Calculated properties

At the SevenNet-0 (machine-learned potential) level, ZnGd3O (R-3m) shows an E_f of -1.30 eV atom⁻¹. At the HSE06 level, WRh (Amm2, orthorhombic) (remark: doubtful: it includes the strain energy of another functional's geometry) shows an E_f of -0.07 eV atom⁻¹. At the SevenNet-l3i5 (machine-learned potential) level, ZrMoGe4 (F222, orthorhombic) shows an E_f of -0.30 eV atom⁻¹. According to PBEsol, Cu4MnNiGe2S8 (Amm2, orthorhombic) has an E_f of -0.39 eV atom⁻¹. According to MS0, Mg4InSe5 (I4/mmm, tetragonal) (remark: doubtful: it includes the strain energy of another functional's geometry) has an E_f of -1.12 eV atom⁻¹. At the PET-OMat-S+D3(BJ) (machine-learned potential) level, Na2MnSnS4 (I-4) (remark: doubtful: it relaxed to a cell whose proportions differ from the given one's by over 8%) shows an E_f of -0.90 eV atom⁻¹. At the HSE06 level, Pd6Cu2B (Fm-3m, cubic) (remark: doubtful: it includes the strain energy of another functional's geometry) shows an E_f of -0.26 eV atom⁻¹. At the PET-OMAD-S (machine-learned potential) level, Cu2In3Sn (Cmmm, orthorhombic) shows an E_f of 0.18 eV atom⁻¹. According to LDA, Mo4Pt5Pd (P4/mmm, tetragonal) (remark: doubtful: it includes the strain energy of another functional's geometry) has an E_f of -0.28 eV atom⁻¹. According to PET-MAD-S 1.6 (machine-learned potential), Pb2Zn2SeTe3 (Pmm2, orthorhombic) has an E_f of -0.39 eV atom⁻¹. At the PBEsol level, In2MnHf2S6 (C2/m, monoclinic) shows an E_f of -1.04 eV atom⁻¹. According to r²SCAN, Ni3Te4 (C2/m, monoclinic) has an E_f of -0.20 eV atom⁻¹.